Computed values

compound; space group; system; functional; remark; result
reaction Sc(cyclo[CCHCHCHCH])(Cp)* → Sc(Cp)* + cyclo[CCHCHCHCH]* on Al/Sc-terminated Al3Sc(111); -; -; optB88-vdW//rev-vdW-DF2; "the same calculation in rev-vdW-DF2 missed its lab check; DFT didn't follow the whole path"; activation energy from the adsorbed reactant 1.04 eV
AlMe2Cl adsorbed on α-cristobalite SiO2(101) with 4.9 F per nm²; -; coverage 0.61 per nm², intact; r²SCAN+rVV10; "not checked against measurements; counts from the monomer, though the vapour can be largely dimers"; ΔE_ads (negative means binding) -0.64 eV
copper dialuminide (CuAl2); I4/mcm, No. 140; B at a vacancy trap on the Cu sublattice, B next to 2 Cu and 8 Al, including the vacancy's formation, B taken from B2H6 with release of H2, removed Cu referred to the pure element; RPBE on rescaled r²SCAN geometries; not checked against measurements; "E_sol (no ZPE) 1.70 eV; heat of solution with the ZPE correction calculated in r2SCAN 1.32 eV"
β-Si3N4(0001) with 6.0 NH2 and 6.0 NH per nm²; -; "N atom (in F5H5HfN3W; bonded to 2 H and Hf) of the adsorbed product of the step Hf-N-H* + WF6 → Hf-N-WF5* + HF (earlier: HfCl4 binds at N-H and loses Cl as HCl, then NH3 replaces the grafted group's Cl with NH2, releasing HCl (three times)), coverage 0.67 per nm²"; PBEsol ΔSCF on r²SCAN+rVV10 geometries; "not checked against measurements; the product may have lower forms"; ΔBE(N 1s) vs. gas-phase NH3 (reference N bonded to 3 H) -4.39 eV
Cu2O(100) model of the Cu native oxide, with 5.6 bridging OH sites per nm²; -; reaction O-H* + AlMe2(OiPr) → O-AlMe(OiPr)* + CH4 (AlMe2(OiPr) = isopropoxodimethylaluminium), 1.43 nm² cell, gas at 10 Pa; transition-state theory on r²SCAN+rVV10; "this method missed its lab check on sticking probabilities; includes a rearrangement of the surface; with estimated vibrations"; "log10 of the net rate per site in s⁻¹ at 150 °C, for this reaction in the absence of competing ones 4.3; log10 of the net rate per site in s⁻¹ at 250 °C, for this reaction in the absence of competing ones 4.3; log10 of the net rate per site in s⁻¹ at 350 °C, for this reaction in the absence of competing ones 4.3; log10 of the net rate per site in s⁻¹ at 450 °C, for this reaction in the absence of competing ones 4.2"
gas-phase dissociative ionization e⁻ + SiH3(CH2tBu) → SiH2(CH2tBu)⁺ + H + 2 e⁻; -; -; ωB97M-V//ωB97X-D3(BJ); not checked against measurements; thermochemical reaction threshold ΔE(0 K) 10.55 eV
interstitial H near the interface of Al2O3 on As-terminated In0.5Ga0.5As(001); -; 1.2 Å into the In0.5Ga0.5As from interface 2, the lower As-terminated (001) face of In0.5Ga0.5As against Al2O3, bonded to 1 As at charge +1, bonded to 1 As at charge -1, Fermi level at the VBM of In0.5Ga0.5As, against H2 molecules; HSE06 hybrid DFT; "one site in one model; not checked against measurements"; "defect formation energy E_f for q = +1 -0.74 eV; defect formation energy E_f for q = 0 0.32 eV"
reaction Ru(CO)3* → Ru(CO)2* + CO* on Ru/Si-terminated CsCl-type RuSi(110); -; -; optB88-vdW//rev-vdW-DF2; this method puts whole depositions too far uphill; reaction energy for separately adsorbed reactants and products -0.19 eV
a-Al2O3 with OH coverage of 7.2 nm⁻²; -; "surface Al atom (bonded to 5 O, and to N of the adsorbate; 1.9 Å below the adsorbate-free surface's top heavy atom) beside intact adsorbed tBuNH2, coverage 0.90 per nm²"; HSE06 ΔSCF on r²SCAN+rVV10 geometries; "one small patch, and a learned potential made the glass; the surface is metastable, as it has a lower form; its calibration, in a metal, may not carry over"; Al 2p3/2 binding energy (referenced to the vacuum level of the adsorbate-free surface, calibrated to one measured line) 79.81 eV
indium gallium zinc oxide (ZnInGaO4); R3m, No. 160; Fe(In), ordered model, neutral, 5 unpaired electrons, 1e20 defects/cm³; HSE06 (partly with r²SCAN force constants) + T-matrix and Boltzmann transport; "the same calculation in r2SCAN missed its lab check; leaves out scattering by the defect's spin or reorientation; the real, disordered material conducts heat much less well"; "average inverse phonon lifetime due to defects at 0.5 THz 0.0059 ns⁻¹; average inverse phonon lifetime due to defects at 1 THz 0.093 ns⁻¹; average inverse phonon lifetime due to defects at 1.5 THz 0.48 ns⁻¹; average inverse phonon lifetime due to defects at 2 THz 1.3 ns⁻¹; average inverse phonon lifetime due to defects at 3 THz 18 ns⁻¹; average inverse phonon lifetime due to defects at 4 THz 15 ns⁻¹"
amorphous HfO2 with 6.7 OH per nm²; -; "reaction [C6H6N]* + Hf(MeCp)2Me2 → Me* + [C6H6N]Hf(MeCp)2Me (Hf(MeCp)2Me2 = dimethylbis(methylcyclopentadienyl)hafnium) at a full inhibitor layer of aniline (bound by aniline + OH* → C6H6N* + H2O; 4.2 per nm²), 1.19 nm² cell"; rev-vdW-DF2//r²SCAN+rVV10; "not checked against measurements; a higher saddle may lie on the way; crowded by its periodic images; from a constrained structure, not a true saddle; one patch of a glass that a learned potential made"; activation energy Ea referenced to the adsorbed state 2.36 eV
gaseous PMe2(OSiMe3); -; name: dimethyl(trimethylsiloxy)phosphine; ωB97M-V//ωB97X-D3(BJ); -; "weight of P-centered 3p orbitals in the vertical-ionization hole orbital 52 %; weight of O-centered 2p orbitals in the vertical-ionization hole orbital 15 %; weight of P-centered 3s orbitals in the vertical-ionization hole orbital 13 %; weight of C-centered 2p orbitals in the vertical-ionization hole orbital 9 %; weight of H-centered 1s orbitals in the vertical-ionization hole orbital 7 %; RMS radius of the vertically ionized orbital 1.7 Å"
In–N bond cleavage in InCl2(H2O)-NH2 (a cluster model of InN) by OH⁻ in aqueous solution; -; 3 further explicit waters, etchant at 1 mol/L, hydrolysis; PBE0-D3(BJ)/SMD//B3LYP-D4; "this method missed its lab check; includes the metal's uptake of water; the metal may hold too few waters"; "Gibbs free energy of the reactant complex relative to the separated reactants at 25 °C -34.8 kJ/mol; ΔG‡ (In–N cleavage, 25 °C, vs. separated reactants) 4.3 kJ/mol; G(product complex) − G(separated reactants) at 25 °C -4.2 kJ/mol"
second transition state in the aqueous cleavage of the Si-O bond of Si(CH2NH2)(OH)2-OSiH3 (a cluster model of a low-k film or a silane's monolayer) by water; -; "3 further explicit waters, in pure water, associative path; at this point: Si-O breaks"; B3LYP-D4/C-PCM; -; "internuclear distance of the scissile Si–O bond to the leaving group 2.270 Å; imaginary frequency magnitude 174 cm⁻¹"
reaction Mo(CH2CHCH2)Cp(CO)2* → Mo(cyclo[CCHCHCHCH])(CH2CHCH2)(CO)2* + H* on Mo(110) precovered with 2.9 CH2CHCH2 per nm²; -; 1.75 nm² cell; RPBE//rev-vdW-DF2; "the layer rearranges into a higher form than its reference, and a lower one may exist; the search may have missed a lower arrangement of the layer"; "transition-state energy referenced to the vapour-phase reactant 2.24 eV; difference in gas-referenced transition-state energy between the covered and clean surfaces (covered − clean) 3.29 eV"
rock-salt AlN co-doped with 12.5 at.% Zn and 12.5 at.% Si (cation basis); -; stress-free, one quasi-random Al36Zn6Si6N48 cell; HSE06 on r²SCAN+rVV10 geometries; not checked against measurements; "ΔEv relative to wurtzite (anion alignment) 0.35 eV; conduction band minimum relative to that of the wurtzite phase, anion-aligned 0.54 eV"
the reaction CH3C(O)N* → CH3CN* + O* on Cu(111); -; -; harmonic transition-state theory on RPBE//rev-vdW-DF2; -; "log10(kf/s⁻¹) at 200 °C 1.4; log10(kf/s⁻¹) at 300 °C 3.4; log10(kf/s⁻¹) at 400 °C 4.9; log10 of the site-normalized backward rate constant in s⁻¹ at unit coverages, 300 °C 8.2"
gas-phase reaction CH4 → CH3 + H; -; -; a collision-limit estimate on ωB97M(2)//PBE0-D3(BJ) with Lindemann falloff; not checked against measurements; log10 of the upper limit to the rate constant in s⁻¹ at 300 °C in 100 Pa of N2 -27.0
anatase-type TiO2 containing 1 interstitial H and 1 Ti-site Nd for every 8 formula units; -; lowest arrangement found, stress-free, space group P1, the ideal anatase cell's axes a ≤ b; r²SCAN+rVV10; "not checked against measurements; the cell is polar, so this may be a frozen ferroelectric's response; includes local shifts around the defects"; ionic polarisation using formal charges 6.5 μC/cm²
H2O2/Ir(111); -; -; detailed balance with unit sticking on optB88-vdW//rev-vdW-DF2; the same calculation in rev-vdW-DF2 missed its lab check on binding energies; "log10(kd/s⁻¹) for desorption at 200 °C 9.0; log10(kd/s⁻¹) for desorption at 300 °C 10.1; log10(kd/s⁻¹) for desorption at 400 °C 10.9"
amorphous In-Ga-Zn-O (In:Ga:Zn = 1:4:1); -; "O atom (bonded to 2 In and 2 Ga; to 1 In and 2 Ga without the defect; 3.28 Å from the defect) at an O vacancy holding one H (charge -1; as H on metal; the missing O was bonded to 3 Ga; nearest metals Ga at 1.8 Å, Ga at 2.0 Å, Ga at 2.3 Å, In at 2.8 Å and Ga at 2.9 Å)"; r2SCAN meta-GGA; "not checked against measurements; a learned potential made the glass; metals trap two of the electrons, and in HSE06 such forms are almost never as stable as charge +1; includes a lasting rearrangement of the glass; without the cell's charged background, about 0.2 eV higher per unit of positive charge; with the core hole its sign may differ"; "O 1s BE shift (initial state only) vs. mean O BE of the defect-free film 0.85 eV; O 1s binding energy shift in the initial-state approximation, relative to the same atom without the defect 0.38 eV"
wurtzite-phase GaN (0001) layer between two grounded Ru (0001) contacts; -; 8 cation planes thick, hcp Ru strained to fit the film, abrupt single-domain model; self-consistent HSE06 on r²SCAN+rVV10 geometries; "not checked against measurements; a hybrid is unreliable in the metal"; out-of-plane internal field E_int in the film (positive if parallel to the polarization) 2.9 MV/cm
tungstenite (tungsten disulphide); P63/mmc, No. 194; H(i)–C(S) complex, 2H polytype, at the measured lattice, charge -1, C3v symmetry; DFT (PBEsol); -; H–C bond length at the defect 1.102 Å
clean (110) facet of W; -; "reaction Ru(EtCp)2 → C14H17Ru* + H* (by C-H scission; Ru(EtCp)2 = bis(ethylcyclopentadienyl)ruthenium) at a full inhibitor layer of trimethoxy(propyl)silane (bound by Si(nPr)(OMe)3 → SiC5H13O2* + CH2O* + ½ H2; 2.0 per nm²), less one molecule per cell,, 1.48 nm² cell"; rev-vdW-DF2//r²SCAN+rVV10; "not checked against measurements; the reference layer relaxed to a lower form"; "energy of the transition state with respect to the separated reactants -1.24 eV; activation energy Ea referenced to the adsorbed state 0.30 eV; ΔETS, inhibited minus uninhibited surface, each at its best site 2.22 eV; reaction energy from the separated reactants to the adsorbed products -2.19 eV"